{"formula": "amorphous InGaZnO₄", "case": "O atom (bonded to 1 In, 1 Ga and 1 Zn; 2.72 Å from the defect) at an O vacancy holding one H (charge -1; as H on metal; the missing O was bonded to 1 In, 2 Ga and 1 Zn; nearest metals Ga at 1.8 Å, Ga at 2.1 Å, In at 2.3 Å, Zn at 2.4 Å and In at 3.7 Å)", "xc": "r2SCAN", "remark": "not checked against measurements; a learned potential made the glass; metals trap two of the electrons, and in HSE06 such forms are almost never as stable as charge +1; without the cell's charged background, about 0.2 eV higher per unit of positive charge; with the core hole its sign may differ", "O 1s binding energy shift in the initial-state approximation, relative to the O mean in the pristine film [eV]": -0.16, "change in the atom's initial-state O 1s binding energy on introducing the defect [eV]": -0.02}